formula; symmetry; case; functional; remark; result
β-silicon carbide; -; Bi-for-C substitution (Bi_C), 1×10²⁰ cm⁻³ of defects in the +1 charge state, neglecting phonon-carrier scattering; r2SCAN + T-matrix and Boltzmann transport; "this method missed its lab check on dopants that give free carriers; the defect's scattering is probably a little low"; "lattice thermal conductivity (T = 300 K, boundary mean free path Λ_b = 20 nm) 28.3 W/m·K; lattice thermal conductivity (T = 300 K, boundary mean free path Λ_b = 100 nm) 59.8 W/m·K; lattice thermal conductivity (T = 300 K, boundary mean free path Λ_b = 1000 nm) 90.7 W/m·K"
cubic carbon; Fd-3m; F on a lattice site (F_C), defect charge -1, spin moment 2 μ_B, phonon-electron scattering not included; r2SCAN + T-matrix and Boltzmann transport; "this method missed its lab check on dopants that give free carriers; leaves out scattering by the defect's spin or reorientation"; "κ_L at 300 K with 1 × 10¹⁷ defects/cm³ 2320 W/m·K; κ_lat(300 K) at a defect concentration of 1×10¹⁸ cm⁻³ 2200 W/m·K; phonon thermal conductivity at 300 K and a defect density of 1 × 10¹⁹ cm⁻³ 1540 W/m·K; κ_ph (T = 300 K, N_def = 1 × 10²⁰ cm⁻³) 602 W/m·K; k_L (300 K, defect conc. 1e21 cm⁻³) 208 W/m·K"
sapphire (aluminium oxide); -; K-for-Al substitution (K_Al), defect charge -2, K in a relaxed off-site position, scattering by free carriers excluded, 1e20 defects per cm³; PBEsol (partly with r2SCAN force constants) + T-matrix and Boltzmann transport; "the same calculation in r2SCAN missed its lab check on dopants that give free carriers; the defect's scattering is probably a little low"; "lattice thermal conductivity perpendicular to the c axis at 300 K 27.5 W/m·K; lattice thermal conductivity along the c axis at 300 K 27.5 W/m·K"
rhombohedral indium gallium zinc oxide; R3m; Na-for-Ga substitution (Na_Ga), ordered cell, defect charge -2, defect density 1e20 cm⁻³, scattering by free carriers not included; PBEsol (partly with r2SCAN force constants) + T-matrix and Boltzmann transport; "the same calculation in r2SCAN missed its lab check on dopants that give free carriers; the defect's scattering is probably a little low; the real, disordered material conducts heat much less well"; "lattice thermal conductivity perpendicular to the c axis at 300 K 21.5 W/m·K; lattice thermal conductivity along the c axis at 300 K 16.2 W/m·K"